Compound; Symmetry; Theory; Density ρ [g/cm^3]; Energy above the convex hull of competing phases [meV atom⁻¹]; Cohesive energy Ec [eV atom⁻¹]; N(EF) [per eV per atom]
MgTiGa2; P4/mmm; r²SCAN; 5.27; 90; 3.30; 0.43